First-principles data

1. amorphous In-Ga-Zn oxide (In:Ga:Zn = 2:1:3), O atom (neighbours Zn at 1.87 Å (which has 3 O), In at 2.17 Å (6 O), In at 2.20 Å (5 O), In at 2.25 Å (5 O); 2.56 Å from the defect) at an O vacancy (charge +2; the missing O was bonded to 2 In, 1 Ga and 1 Zn; nearest metals In at 2.4 Å, In at 2.5 Å, Zn at 2.6 Å, Ga at 2.8 Å and Zn at 2.9 Å): HSE06 on r2SCAN geometries (remark: such values missed their lab check; a learned potential made the glass; the sign means little, as η is near 1) quadrupole coupling C_Q of ¹⁷O 1.97 MHz, field-gradient asymmetry η 0.92
2. SiO2/4H-SiC (polar faces), O atom (bonded to 2 Si at 1.61 to 1.67 Å with an angle of 118°; 1.7 Å from the defect's centre; 3.0 Å into the amorphous SiO2 from the interface at the Si face (0001) of 4H-SiC) at a Si dangling bond (backed by three O) (charge 0; spin moment 1 μB; 4.6 Å into the amorphous SiO2 from the interface at the Si face (0001) of 4H-SiC) in a stack: PBEsol ΔSCF on HSE06 geometries (remark: atoms' shifts narrowly missed their lab check; one small model of the interface; the mean of any spin-split line) core-level O 1s binding-energy shift (relative to the same atom without the defect) -0.10 eV